Calculated properties

Crystal; Case; Functional; Remark; Transition-state energy (relative to the separated reactants) [eV]; Reverse barrier [eV]
non-crystalline Si2N2O with functional groups at areal densities of 1.7 nm⁻² (NH2), 3.4 nm⁻² (OH) and 3.4 nm⁻² (NH); etch step (*N)(*O)2SiF + HCl(g) → (*N)(*O)SiClF + *OH (HCl breaking the Si-O back bond), bond cleavage at the Si initially bound to F (1.59 Å), O (1.62 Å), O (1.62 Å) and N (1.70 Å), the broken bond being 1.62 Å long, 1.18 nm² cell; rev-vdW-DF2//r2SCAN+rVV10; "r2SCAN+rVV10 missed its lab check on barriers; its edge-sharing tetrahedra may be unusually reactive; one patch of a glass that a learned potential made; one site of one small amorphous model; the surface is metastable, as it has a lower form"; 0.64; 0.47